{"compound": "Ta5Cr3", "space_group": "P4/mmm", "method": "PET-OMat-S (machine-learned potential)", "ΔEf [eV per atom]": -0.03}
{"compound": "LaOs2Hg2C", "space_group": "P4/mmm, tetragonal", "method": "LDA", "elastic constant C33 [GPa]": 227.2, "elastic constant C44 [GPa]": 75.16, "Poisson's ratio (Voigt–Reuss–Hill average)": 0.297, "isotropic aggregate VP [km/s]": 4.542, "polycrystalline transverse sound velocity [km/s]": 2.442, "θD^el [K]": 312.4}
{"compound": "Ta5Nb4", "space_group": "I4/mmm", "system": "+1.5% uniaxial strain along [001]", "method": "PET-MAD-S 1.6 (machine-learned potential)", "energy difference ΔE with respect to the unstrained lattice [meV atom⁻¹]": 0.597, "uniaxial stress (tension positive) [GPa]": 0.780}
{"compound": "Cs2Sr2PAs", "space_group": "P4mm, tetragonal", "method": "mBJ", "effective mass of electrons [m_0]": 0.33}
{"compound": "SrGeH6", "space_group": "Fm-3m, cubic", "method": "rev-vdW-DF2", "bulk modulus [GPa]": 26}
{"compound": "LiBSe2", "space_group": "I-42d", "method": "SevenNet-l3i5 (machine-learned potential)", "min. optical phonon freq. at Γ (imag. as negative) [cm⁻¹]": 77.64}
{"compound": "15R-zinc sulfide", "space_group": "R3m, rhombohedral", "system": "+3% biaxial strain in the (0001) plane", "method": "r²SCAN", "a [Å]": 3.922, "c-axis lattice parameter [Å]": 45.89, "crystal density [g cm⁻³]": 3.971, "mean nearest-neighbor separation [Å]": 2.343, "smallest first-neighbour distance of sulfur [Å]": 2.341, "maximum first-shell S–neighbour separation r_max [Å]": 2.376, "expt.": "unstrained ZnS (15R, R3m): a = 3.82, c = 46.8 Å (hexagonal axes); unstrained ZnS (wurtzite 2H, P63mc): density = 4.09 g/cm³ (X-ray density)"}
{"compound": "BaRh3Sn2", "space_group": "P6/mmm, hexagonal", "method": "r²SCAN+SOC", "DOS within ~0.2 eV of EF [states/eV per atom]": 0.339}
{"compound": "CrRuP", "space_group": "Pnma", "method": "BLYP", "magnetic moment [Bohr magnetons per atom]": 0.00}
{"compound": "K3NaNb4O12", "space_group": "Im-3m, cubic", "system": "-1.2% biaxial strain in the (111) plane", "method": "r²SCAN", "theoretical band gap Eg [eV]": 1.97}
{"compound": "Al3GaBP5", "space_group": "Cm", "system": "+2% uniaxial strain along [001]", "method": "PET-OMat-S+D3(BJ) (machine-learned potential)", "volume per atom [Å3/atom]": 18.4}
{"compound": "Cs2SnBrCl3I2", "space_group": "Cm, monoclinic", "method": "PBE0-1/3", "theoretical band gap Eg [eV]": 3.52}
{"compound": "YZrGe", "space_group": "P4/nmm", "method": "r²SCAN", "crystal density [g cm⁻³]": 6.024, "mean nearest-neighbor separation [Å]": 2.984, "a [Å]": 4.195, "c-axis lattice parameter [Å]": 7.921, "avg. NN distance at the Zr site (8 neighbors) [Å]": 2.961}
{"compound": "MgCd2Zn2O5", "space_group": "Cc, monoclinic", "method": "PBEsol", "ΔEf [eV per atom]": -1.52}
{"compound": "CuNiO2", "space_group": "Pmmm, orthorhombic", "system": "+1% uniaxial strain along [010]", "method": "r²SCAN", "maximum first-shell Ni–neighbour separation r_max [Å]": 1.891, "strain averaged over the two transverse directions [%]": -0.223}
{"compound": "CuPbMg2O4", "space_group": "Pmm2", "method": "r²SCAN+rVV10", "volume per atom [Å3/atom]": 14.9}